Calculated properties

| formula | space group | functional | result |
|---|---|---|---|
| K<sub>2</sub>CdO<sub>2</sub> | Pbcn, no. 60 | r2SCAN meta-GGA | electronic permittivity 3.34; ionic permittivity 6.60; refractive index 1.83; birefringence 0.190; reflectance below the gap 0.086; electronic polarisability 9.99 Å³ per formula unit |
| LaCO | C2/m | r2SCAN meta-GGA | strongest infrared line 244 cm-1; strongest infrared line's intensity 414 km/mol; total infrared intensity 2089 km/mol; highest polar longitudinal frequency 526 cm-1 |
| PrCd3P3 | P63/mmc | r2SCAN meta-GGA | isochoric specific heat at 298 K 0.286 J/(g K) |
| La<sub>3</sub>ScS<sub>6</sub> | Pnnm, no. 58 | r2SCAN meta-GGA | electron Frohlich coupling 1.35; electron polaron binding 49 meV; electron polaron mass 0.68 m_e; hole Frohlich coupling 1.50; hole polaron binding 55 meV; hole polaron mass 0.80 m_e |